First-principles data

PBE predicts that grattarolaite (Fe3PO7) [R3m, #160] (+2.4% (0001) biaxial strain) (remark: not the ground state) has a lattice strain perpendicular to the (0001) planes of -2.359 %.
PBEsol gives MnTe [P63/mmc, #194] (+2.4% (0001) biaxial strain) a lattice strain perpendicular to the (0001) planes of -1.903 %.
PBEsol predicts that YSc5N6 [P-3m1, #164] (+2.4% (0001) biaxial strain) has a lattice strain perpendicular to the (0001) planes of -1.116 %.
PBEsol gives otavite (CdCO3) [R-3c] (+1.5% biaxial strain in the (0001) plane) a lattice strain perpendicular to the (0001) planes of -2.281 %.
PBE gives MgZn4CdO6 [P3m1, #156] (+0.8% (0001) biaxial strain) a lattice strain perpendicular to the (0001) planes of -0.744 %.
r²SCAN gives LiPdGaF6 [P-31c, #163] (-1% (0001) biaxial strain) a lattice strain perpendicular to the (0001) planes of 1.312 %.
rev-vdW-DF2 gives FeNbSe4 [P-6m2] (-2.4% biaxial strain in the (0001) plane) a lattice strain perpendicular to the (0001) planes of 1.484 %.
PBEsol predicts that Ti2Mo2C3 [R3m, #160] (+1% (0001) biaxial strain) has a lattice strain perpendicular to the (0001) planes of -0.600 %.
LDA gives SrZrN2 [R-3m, #166] (-1.6% (0001) biaxial strain) a lattice strain perpendicular to the (0001) planes of 0.737 %.
PBE gives IrCo [R-3m] (-0.75% biaxial strain in the (0001) plane) (remark: not the ground state) a lattice strain perpendicular to the (0001) planes of 0.373 %.
PBE predicts that HfSiC2 [P63mc, #186] (-0.8% (0001) biaxial strain) has a lattice strain perpendicular to the (0001) planes of 0.415 %.
r²SCAN predicts that Ta3Nb5N8 [P3m1] (+3% biaxial strain in the (0001) plane) has a lattice strain perpendicular to the (0001) planes of -0.938 %.
PBE+D3(BJ) predicts that GaS [P-6m2, #187] (+1.5% (0001) biaxial strain) has a lattice strain perpendicular to the (0001) planes of -0.963 %.
PBEsol predicts that TiTa8AlC6 [P-6m2] (-1.2% biaxial strain in the (0001) plane) has a lattice strain perpendicular to the (0001) planes of 0.784 %.
PBE+D3(BJ) gives nevskite (BiSe) (+0.5% (0001) biaxial strain) a lattice strain perpendicular to the (0001) planes of -0.587 %.
PBEsol predicts that CrF3 [R-3c, #167] (+2.4% (0001) biaxial strain) has a lattice strain perpendicular to the (0001) planes of -1.525 %.
PBEsol gives Ta2NbTiN4 [P3m1, #156] (-0.5% (0001) biaxial strain) a lattice strain perpendicular to the (0001) planes of 0.265 %.
PBE+D3(BJ) gives WSnS3Se [P3m1, #156] (-1% (0001) biaxial strain) a lattice strain perpendicular to the (0001) planes of 0.653 %.
PBEsol gives MgBi2TiO6 [R-3, #148] (-1.5% (0001) biaxial strain) a lattice strain perpendicular to the (0001) planes of 0.802 %.
PBE+D3(BJ) predicts that MoSTe [P3m1] (+2.4% biaxial strain in the (0001) plane) has a lattice strain perpendicular to the (0001) planes of -1.034 %.
PBE predicts that Ni6BSi2 [P-62m, #189] (-0.5% (0001) biaxial strain) has a lattice strain perpendicular to the (0001) planes of 0.859 %.
PBEsol gives Li2TaNbO6 [R3, #146] (-1.5% (0001) biaxial strain) a lattice strain perpendicular to the (0001) planes of 0.550 %.
r²SCAN gives Cd3SSe2 [R3, #146] (+2% (0001) biaxial strain) a lattice strain perpendicular to the (0001) planes of -1.852 %.
PBEsol predicts that InSbNi2O6 [R3, #146] (+2% (0001) biaxial strain) has a lattice strain perpendicular to the (0001) planes of -2.247 %.